[r2SCAN+U] monoclinic V7K4O16 (Cm, monoclinic): theoretical density = 2.57 g/cc, energy relative to competing phases = 84 meV/atom
[DFT-r2SCAN] Eu2TeF2 (I4/mmm): theoretical density = 7.05 g/cc, energy relative to competing phases = 3 meV/atom, cohesive energy (E_coh) = 4.92 eV per atom
[DFT-r2SCAN] cubic MgLi2Si (F-43m, cubic): theoretical density = 1.71 g/cc, energy relative to competing phases = 10 meV/atom, cohesive energy (E_coh) = 2.65 eV per atom
[r2SCAN+rVV10] rhombohedral chromium tribromide: theoretical density = 4.58 g/cc, energy relative to competing phases = -254 meV/atom, cohesive energy (E_coh) = 3.13 eV per atom; vs observed: density = 4.68 g/cm³ (hexagonal, 298 K), cohesive energy = 2.94 eV per atom (heats of formation)
[DFT-r2SCAN] NiSiP4 (P21212), no spin: theoretical density = 3.91 g/cc, cohesive energy (E_coh) = 4.09 eV per atom, electronic DOS g(EF) = 0.084 per eV per atom
[DFT-PBE] orthorhombic Tl4CsF5 (Ama2, orthorhombic): theoretical density = 6.78 g/cc, energy relative to competing phases = 15 meV/atom, cohesive energy (E_coh) = 3.35 eV per atom
[DFT-r2SCAN] double perovskite strontium copper tellurate: theoretical density = 6.12 g/cc, energy relative to competing phases = -3 meV/atom, cohesive energy (E_coh) = 4.71 eV per atom
[DFT-r2SCAN] orthorhombic lithium cobalt oxide (LiCoO2) (Pmma, orthorhombic): theoretical density = 5.11 g/cc, cohesive energy (E_coh) = 4.69 eV per atom; vs observed: LiCoO2 (layered rhombohedral, R-3m): density = 5.05 g/cm³
[DFT-r2SCAN] Mg3MnNi2 (Fd-3m): theoretical density = 4.33 g/cc, energy relative to competing phases = -11 meV/atom, cohesive energy (E_coh) = 3.11 eV per atom, electronic DOS g(EF) = 0.55 per eV per atom
[DFT-r2SCAN] rhombohedral IrNi3Y2 (R-3m, rhombohedral): theoretical density = 9.59 g/cc, energy relative to competing phases = -13 meV/atom, cohesive energy (E_coh) = 5.42 eV per atom, electronic DOS g(EF) = 1.05 per eV per atom
[DFT-r2SCAN] tetragonal TaLi3S4 (P42/nmc, tetragonal): theoretical density = 3.14 g/cc, energy relative to competing phases = 97 meV/atom, cohesive energy (E_coh) = 4.35 eV per atom
[r2SCAN+rVV10] tetragonal Ba2OTe (I4/mcm, tetragonal): theoretical density = 5.63 g/cc, energy relative to competing phases = 204 meV/atom, cohesive energy (E_coh) = 4.77 eV per atom
[DFT-PBE] KMnF4 (I-4): theoretical density = 2.72 g/cc, cohesive energy (E_coh) = 4.19 eV per atom
[r2SCAN+U] monoclinic FeCuLaSrO5 (P2/m, monoclinic): theoretical density = 6.18 g/cc, energy relative to competing phases = 60 meV/atom
[r2SCAN+rVV10] orthorhombic AuHgTeI (Pbcm, orthorhombic): theoretical density = 8.14 g/cc, cohesive energy (E_coh) = 2.27 eV per atom
[r2SCAN+U] rhombohedral Co2ClF3 (R-3m, rhombohedral): theoretical density = 3.75 g/cc
[DFT-r2SCAN] orthorhombic CuY2KS4 (Cmcm, orthorhombic): theoretical density = 3.73 g/cc, energy relative to competing phases = -23 meV/atom, cohesive energy (E_coh) = 5.03 eV per atom
[DFT-r2SCAN] tetragonal barium sulfate (BaSO4) (I41/amd, tetragonal): theoretical density = 3.99 g/cc, energy relative to competing phases = 93 meV/atom, cohesive energy (E_coh) = 5.08 eV per atom; vs observed: BaSO4 (Pnma): cohesive energy = 2929 kJ/mol (298.15 K, enthalpy of atomisation at 298 K); BaSO4 (barite, Pnma): density = 4.48 g/cm³ (299 K, X-ray)
[DFT-PBE] tetragonal Al2Rh10Ta5Hf3 (P4/mmm, tetragonal): theoretical density = 13.17 g/cc, energy relative to competing phases = 39 meV/atom, cohesive energy (E_coh) = 6.90 eV per atom, electronic DOS g(EF) = 0.61 per eV per atom
[DFT-PBE] hexagonal Zr5Si3C (P63/mcm, hexagonal): theoretical density = 5.88 g/cc, energy relative to competing phases = 19 meV/atom, cohesive energy (E_coh) = 6.72 eV per atom, electronic DOS g(EF) = 0.63 per eV per atom
[DFT-PBE] cubic Al3Pt3Si4 (Im-3m, cubic): theoretical density = 8.07 g/cc, cohesive energy (E_coh) = 5.08 eV per atom, electronic DOS g(EF) = 0.13 per eV per atom
[DFT-r2SCAN] GaCoNi2 Heusler alloy: theoretical density = 8.89 g/cc, energy relative to competing phases = 79 meV/atom, cohesive energy (E_coh) = 4.39 eV per atom, electronic DOS g(EF) = 0.61 per eV per atom
[DFT-r2SCAN] Zr2Cr3Si3H (P4/nmm): theoretical density = 5.51 g/cc, cohesive energy (E_coh) = 4.74 eV per atom, electronic DOS g(EF) = 0.33 per eV per atom
[r2SCAN+rVV10] trigonal Mg5Se4I2 (P-3m1, trigonal): theoretical density = 4.39 g/cc, energy relative to competing phases = 17 meV/atom, cohesive energy (E_coh) = 3.46 eV per atom
[DFT-r2SCAN] rhombohedral Be5Ni4P (R-3m, rhombohedral): theoretical density = 5.74 g/cc, energy relative to competing phases = 97 meV/atom, cohesive energy (E_coh) = 4.44 eV per atom, electronic DOS g(EF) = 0.40 per eV per atom
[DFT-r2SCAN] orthorhombic Rh3VGe2 (Pmc21, orthorhombic): theoretical density = 9.78 g/cc, energy relative to competing phases = 57 meV/atom, cohesive energy (E_coh) = 5.28 eV per atom, electronic DOS g(EF) = 0.42 per eV per atom
[r2SCAN+U] Mg3Al2O6 (C2/m): theoretical density = 3.65 g/cc
[r2SCAN+rVV10] trigonal Zr2CCl2 (P-3m1, trigonal): theoretical density = 4.82 g/cc, energy relative to competing phases = -129 meV/atom
[DFT-PBE] CsInTe2 (C2/c): theoretical density = 4.39 g/cc, cohesive energy (E_coh) = 2.70 eV per atom
[r2SCAN+U] tetragonal NiSr2SbO6 (I4/m, tetragonal): theoretical density = 6.17 g/cc
[DFT-r2SCAN] hexagonal CoScSi2 (P63/mmc, hexagonal): theoretical density = 4.69 g/cc, energy relative to competing phases = -15 meV/atom, cohesive energy (E_coh) = 5.25 eV per atom, electronic DOS g(EF) = 0.10 per eV per atom
[r2SCAN+rVV10] tetragonal CoCuRb2Br6 (I4/mmm, tetragonal): theoretical density = 4.64 g/cc, energy relative to competing phases = 27 meV/atom, cohesive energy (E_coh) = 3.07 eV per atom